Formula; Symmetry; System; Functional; net spin magnetization summed over all As sites [electrons]; net spin magnetization summed over all Ga sites [electrons]; net spin magnetization summed over all Si sites [electrons]
zinc-blende GaAs; F-43m; (Si_{Ga}–V_{Ga}) defect complex, q = -1, S = 1/2, approximately C1 symmetry; DD-PBE0 on HSE06 geometries; 0.84; 0.16; 0.00